Computed values

According to PBEsol, orthorhombic Ti₄ZnPd intermetallic (space group No. 65) has a G_VRH of 50.03 GPa, a Hill Young's modulus EH of 133.8 GPa, an isotropic Poisson ratio (VRH) of 0.337, a longitudinal wave velocity of the polycrystalline aggregate of 5.634 km s⁻¹, an aggregate shear-wave velocity VS of 2.792 km s⁻¹ and a θD from elastic constants of 372.9 K.
At the PET-OMat-S (machine-learned potential) level, La2Cu2Zn (space group Immm) shows a G_VRH of 18.82 GPa, a Hill Young's modulus EH of 50.91 GPa, an isotropic Poisson ratio (VRH) of 0.353, a longitudinal wave velocity of the polycrystalline aggregate of 3.416 km s⁻¹, an aggregate shear-wave velocity VS of 1.628 km s⁻¹ and a θD from elastic constants of 194.6 K.
According to r2SCAN, monoclinic LiSeSbS (space group No. 6) has a G_VRH of 16.94 GPa, a Hill Young's modulus EH of 41.79 GPa, an isotropic Poisson ratio (VRH) of 0.233, a longitudinal wave velocity of the polycrystalline aggregate of 3.395 km s⁻¹, an aggregate shear-wave velocity VS of 2.003 km s⁻¹ and a θD from elastic constants of 230.5 K.
At the PET-MAD-S 1.6 (machine-learned potential) level, hexagonal Sc₂SbS (space group No. 187) shows a G_VRH of 48.46 GPa, a Hill Young's modulus EH of 120.7 GPa, a c11 of 123.0 GPa, a c12 of 35.94 GPa, a c13 of 63.56 GPa and a c33 of 153.0 GPa.